BiMg2InO6 (space group R3), holes | r2SCAN + SOC | thermoelectric power at 600 K and a carrier density of 1e+18 cm⁻³: 847 μV/K | thermoelectric power at 600 K and a carrier density of 1e+19 cm⁻³: 649 μV/K | thermoelectric power at 600 K and a carrier density of 1e+20 cm⁻³: 451 μV/K | thermoelectric power at 600 K and a carrier density of 1e+21 cm⁻³: 253 μV/K
Cu2HfSe3 (space group C2/m), electrons | r2SCAN + SOC (remark: The undoped crystal's own electrons and holes change the coefficient by 10 μV/K or more up to 10¹⁸ per cm³ at 600 K and up to 10¹⁹ at 900 K, and the second set's often at heavier doping and lower temperature too. Those values hang on the gap, and on giving electrons and holes the same relaxation time. r2SCAN usually makes a gap too narrow. HSE06 gives these bands a gap of 1.21 eV) | maximum PF/τ at 300 K with a Seebeck coefficient of at least 100 μV/K in magnitude: 8.0 ×10¹⁰ W/(m K² s)
DySCl (space group P21/c) | r2SCAN | distance between the nearest dysprosium and sulfur atoms: 2.72 Å | distance between the nearest dysprosium and chlorine atoms: 2.79 Å
MgSO4 (space group Pnma) | r2SCAN | frequency of the strongest IR mode: 1192 1/cm | IR intensity of the most intense mode: 737 km/mol | total IR intensity: 3745 km/mol | highest polar longitudinal optical phonon frequency: 1290 1/cm
Ta5As4 (space group I4/m) | r2SCAN | mean Ta on-site force constant: 238 N/m | mean As on-site force constant: 177 N/m
Cs2Ge2S5 (space group C2/c) | r2SCAN+rVV10 | √⟨u²⟩ per Cartesian component for Cs at 298 K: 0.177 Å | √⟨u²⟩ per Cartesian component for Ge at 298 K: 0.141 Å | √⟨u²⟩ per Cartesian component for S at 298 K: 0.163 Å
chalcopyrite ZnSnP2 (space group I-42d), electrons | HSE06 + SOC | maximum S²σ/τ at 300 K: 24 ×10¹⁰ W/(m K² s) | maximum S²σ/τ at 600 K: 76 ×10¹⁰ W/(m K² s) | maximum S²σ/τ at 900 K: 130 ×10¹⁰ W/(m K² s)
Ti8C5 (space group R-3m) | r2SCAN | √⟨u²⟩ per Cartesian component for Ti at 0 K: 0.037 Å | √⟨u²⟩ per Cartesian component for C at 0 K: 0.052 Å
Cu3VTeS3 (space group R3m), electrons | r2SCAN + SOC (remark: The undoped crystal's own electrons and holes change the coefficient by 10 μV/K or more up to 10¹⁸ per cm³ at 600 K and up to 10¹⁹ at 900 K, and the second set's often at heavier doping and lower temperature too. Those values, of which some even have their sign reversed, hang on the gap, and on giving electrons and holes the same relaxation time. r2SCAN usually makes a gap too narrow. HSE06 gives these bands a gap of 1.56 eV) | thermoelectric power at 900 K and a carrier density of 1e+18 cm⁻³: 285 μV/K | thermoelectric power at 900 K and a carrier density of 1e+19 cm⁻³: -455 μV/K | thermoelectric power at 900 K and a carrier density of 1e+20 cm⁻³: -433 μV/K | thermoelectric power at 900 K and a carrier density of 1e+21 cm⁻³: -242 μV/K
Ruddlesden-Popper Ba2SnO4 (space group I4/mmm) | r2SCAN | electron Fröhlich coupling constant: 1.99 | polaron binding energy for electrons: 109 meV | polaron-renormalized electron effective mass: 0.58 m_0 | mean polar LO phonon energy: 53 meV
Sr2Nb2O7 (space group Cmc21) | r2SCAN | refractive index na (E ∥ a): 2.149 | refractive index for light polarized along the b axis: 2.021 | nc: 2.090 [measured: refractive index = 2.17 (at 589 nm, greatest principal value), refractive index = 2.16 (at 589 nm, middle principal value)]
Ba4SbPO (space group I4mm) | r2SCAN+rVV10 and r2SCAN | maximum TSM electromechanical coupling k²: 0.4 % | maximum e31,f: 0.17 C/m² | highest figure of merit for piezoelectric energy harvesting: 0.2 GPa
Mg2GeO4 (space group Pnma), electrons | r2SCAN + SOC | thermoelectric power at 300 K and a carrier density of 1e+18 cm⁻³: -375 μV/K | thermoelectric power at 300 K and a carrier density of 1e+19 cm⁻³: -188 μV/K | thermoelectric power at 300 K and a carrier density of 1e+20 cm⁻³: -56 μV/K
alpha-MnTe (space group P63/mmc), at 300 K | r2SCAN+rVV10 | κL ∥ a (within one 100 nm grain): 1.5 W/(m K) | single-grain lattice thermal conductivity κl (b axis, 100 nm grain): 1.5 W/(m K) | c-axis lattice thermal conductivity of a single 100 nm grain: 2.3 W/(m K)
In4P6N12S (space group Cm), electrons | r2SCAN + SOC (remark: The undoped crystal's own electrons and holes change the coefficient by 10 μV/K or more up to 10¹⁹ per cm³ at 900 K, and the second set's often at heavier doping and lower temperature too. Those values hang on the gap, and on giving electrons and holes the same relaxation time. r2SCAN usually makes a gap too narrow. HSE06 gives these bands a gap of 1.52 eV) | thermoelectric power at 300 K and a carrier density of 1e+18 cm⁻³: -540 μV/K | thermoelectric power at 300 K and a carrier density of 1e+19 cm⁻³: -344 μV/K | thermoelectric power at 300 K and a carrier density of 1e+20 cm⁻³: -169 μV/K | thermoelectric power at 300 K and a carrier density of 1e+21 cm⁻³: -72 μV/K
TiSnO4 (space group I-4m2), holes | HSE06 + SOC | thermoelectric power at 900 K and a carrier density of 1e+18 cm⁻³: 850 μV/K | thermoelectric power at 900 K and a carrier density of 1e+19 cm⁻³: 651 μV/K | thermoelectric power at 900 K and a carrier density of 1e+20 cm⁻³: 453 μV/K | thermoelectric power at 900 K and a carrier density of 1e+21 cm⁻³: 256 μV/K